Calculated properties

crystal; symmetry; method; result
cerium tetraboride (CeB₄); P4/mbm; PBEsol; "shear modulus 176 GPa; Young's modulus 404 GPa"
KHf₅Se₈; C2/m; r2SCAN; volume 24.1 Å³ per atom